Formula  Symmetry  System  Theory  Remark  Work function Φ [eV]
Ru3Ir  P-6m2  (11-20) facet, 4.0 Å thick  PBEsol  -  4.71
Sc2CuGa3  P3m1  (11-20) facet, 6.3 Å thick  HISS  -  4.19
Pd4Au3Sn  I4/mmm  (100) facet, 10.4 Å thick  r²SCAN  -  4.85
MnCuGa  P-6m2  (11-20) facet, 6.1 Å thick  HSEsol  -  4.52
strontium digermanide  R-3m  (11-20) facet, 6.2 Å thick  PBEsol  -  3.17
PdAuSnSb  -  (11-20) thin film, t ≈ 8 Å, outermost Sn atoms replaced with In  r²SCAN  -  4.51
Co4Ni5  I4/mmm  (001) surface, 3.5 Å film  PBEsol  -  4.91
BaAu  Pnma  (100) surface, 16.5 Å film  HSE06  -  2.05
BaFeRhAs2  I-4m2  (100) facet, 7.9 Å thick  HSE12  -  3.59
MgScNi  P4/mmm  (101) facet, 9.1 Å thick  r²SCAN  -  3.58
MoRu6Al5  Immm  (001) surface, 19.0 Å film  HSE06  -  4.76
SrMgLaIn  P4mm  (110) facet, 5.6 Å thick  MVS  -  2.82
MgHfZn  -  (100) film, about 8 Å thick, with In for the outermost Mg  PBEsol  -  4.13
LaPt2Zn4  P42/mnm  (100) surface, 11.3 Å film  TM  -  4.12
InSn5  Cmmm  (010) facet, 7.2 Å thick  r²SCAN  -  4.12
Ni2ZnAl2  P-3m1  (0001) facet, 9.7 Å thick  HSE06  doubtful  4.36
VTe4  -  Mn_V in a sheet, 1 out of 4  PBEsol  -  4.71
TaCoAl2  P4/mmm  (110) facet, 6.0 Å thick  HSE06  doubtful  4.38
Hf2TiSi2  P4/mbm  (100) surface, 10.1 Å film  r²SCAN  -  3.76
Fe3Pt2  I4/mmm  (101) facet, 7.9 Å thick  WC  -  4.53
Pd4Au4Ag  I4/mmm  (100) facet, 12.7 Å thick  rev-vdW-DF2  -  5.29
CaIrGaAl  R3m  (11-20) facet, 12.8 Å thick  LDA  -  4.26
La5In3  I4/mcm  (100) facet, 12.7 Å thick  r²SCAN  -  3.24
Ti4InGeN2  P-6m2  (11-20) facet, 4.5 Å thick  r²SCAN  -  3.50
MgRuIrSn  F-43m  (110) facet, 6.7 Å thick  SG4  -  4.42
Zr2ZnIn  I4/mmm  (100) surface, 6.5 Å film  LDA  -  3.99
CoPt3  R-3m  (11-20) facet, 8.2 Å thick  optB88-vdW  -  5.15
FePt3Ga  C2/c  (010) facet, 21.7 Å thick  PBEsol  -  5.33
LaAuAs  P3m1  (11-20) surface, 6.6 Å film  HSE06  -  3.51
diiron silicide  P-62m  (10-10) facet, 22.2 Å thick  r²SCAN  -  4.67
Pd6CuGa5  P2/m  (001) facet, 18.4 Å thick  HSE12s  -  4.73
MgNbCo2  Fm-3m  (110) surface, 8.4 Å film  r²SCAN  -  4.29